Simulation summary

| Crystal | System | Theory | Remark | Free-radical NH2 binding energy (positive for binding), total charge 0 unchanged [eV] | Binding energy of NH2 (positive for bound) referenced to the free NH2 radical, EF at the valence-band maximum of Si0.75Ge0.25 [eV] | Eb (>0 bound, free NH2 radical reference) at midgap EF of Si0.75Ge0.25 [eV] | Binding energy of NH2 (positive for bound) referenced to the free NH2 radical, EF at the conduction-band minimum of Si0.75Ge0.25 [eV] |
|---|---|---|---|---|---|---|---|
| Si dangling bond (backed by two Si and one Ge) with added NH2 near the interface of HfO2/SiO2 on Si0.75Ge0.25(001) strained to Si | Si0.75Ge0.25 side, 0.5 Å from interface 1, i.e. the upper (001) face of Si0.75Ge0.25 meeting SiO2 | DFT (r2SCAN) | one site in one model; the site was built around H, so may be tight; a lower structure may be missing; its depth differs with its charge; not checked against measurements | 3.88 | 3.88 | 3.88 | 3.65 |